MnFe4Al3 [P4/mmm] (-1% axial strain in the [001] direction) was studied in DFT-LDA (remark: doubtful), where its elastic strain energy equals 0.746 meV atom⁻¹ and its uniaxial stress σ (positive in tension) equals -2.356 GPa.

Within DFT-LDA, C5FeO5 [C2/c] (at 2 GPa) is found to have an electron effective mass m* of 4.35 m0.

Within MGGAC, MnAu6Ag2 [C2/m] (-1.2% (100) biaxial strain) is found to have a net magnetic moment μ of 0.50 Bohr magnetons per atom.

Ca3Ga2O6 [I4/mmm] (+2% axial strain in the [100] direction) was studied in r2SCAN meta-GGA, where its atomic volume equals 12.4 Å^3/atom.

Nb4Ag [I4/m] was studied in SevenNet-l3i5 (machine-learned potential), where its atomic volume equals 18.3 Å^3/atom.

Pd3Cu3Au2 [Cmmm] was studied in DFT (PBEsol), where its atomic volume equals 14.0 Å^3/atom.

Within r2SCAN meta-GGA, NiVO4 [Imma] (+1.2% (001) biaxial strain) is found to have a lattice parameter a of 5.768 Å, a lattice constant b of 6.193 Å, a cell length c of 6.668 Å, a crystal density of 4.841 g/cm3, a mean nearest-neighbour (NN) spacing of 1.797 Å and a shortest Ni–neighbor distance in the first coordination shell of 1.891 Å.

Within DFT-LDA, NiIrSn8 [C222] is found to have a calculated electronic band gap of 0.00 eV.

Au2Mn [I4/mmm] was studied in r2SCAN meta-GGA, where its crystal density equals 14.85 g/cm3, its mean nearest-neighbour (NN) spacing equals 2.775 Å, its lattice parameter a equals 3.383 Å, its cell length c equals 8.772 Å and its average Au-site bond length (14 nearest neighbors) equals 2.991 Å. In experiments on Au2Mn (I4/mmm), the density is 15.33 g/cm³ (body-centred tetragonal, powder, Debye-Scherrer X-ray diffraction) and a = 3.37, c = 8.78 Å (MoSi2 type).

LiGaCl4 [I-4] was studied in WC, where its VRH shear modulus G equals 3.17 GPa, its VRH Young's modulus equals 8.09 GPa, its stiffness matrix element C11 equals 7.98 GPa, its stiffness matrix element C12 equals 3.19 GPa and its stiffness matrix element C13 equals 6.51 GPa.

Within r2SCAN meta-GGA, In4AlN3As2 [Cm] (at the lattice parameters of In4AlN3P2) is found to have an average DOS within approximately ±0.2 eV of the Fermi level of 0.054 states/eV per atom.

Within DFT (PBEsol), LaHfPO6 [P312] is found to have a hole conductivity effective mass (directional harmonic mean) of 1.169 m0, a VRH shear modulus G of 63.65 GPa, a VRH Young's modulus of 168.9 GPa, a stiffness matrix element C11 of 307.2 GPa and a stiffness matrix element C12 of 158.3 GPa.

MgFeSn [P4/nmm] (↑↑↓↓ spin order) was studied in TM (remark: doubtful), where its energy referenced to the calculation started from parallel spins equals 105.5 meV per Fe atom.

MgCdZnTe3 [P63mc] was studied in r2SCAN meta-GGA, where its atomic volume equals 32.5 Å^3/atom.

Within r2SCAN meta-GGA, hexagonal Laves phase Mn2Co3Ge [P63/mmc] (-1.5% biaxial strain in the (11-20) plane) is found to have an average DOS within approximately ±0.4 eV of the Fermi level of 0.600 states/eV per atom, a spin polarization near the Fermi level of -46.42 %, a maximum local spin moment of 3.858 μB, an elastic strain energy of 5.285 meV atom⁻¹ and an avg. in-plane stress (+ = tension) of -4.343 GPa.

tetragonal tungsten bronze K3Li2Nb5O15 [P4/mbm] (+3% biaxial strain in (110), no Poisson relaxation) was studied in HSE06 hybrid DFT, where its calculated electronic band gap equals 2.89 eV. Measurements on unstrained K3Li2Nb5O15 (P4bm) find a band gap of 3.2 eV (298 K).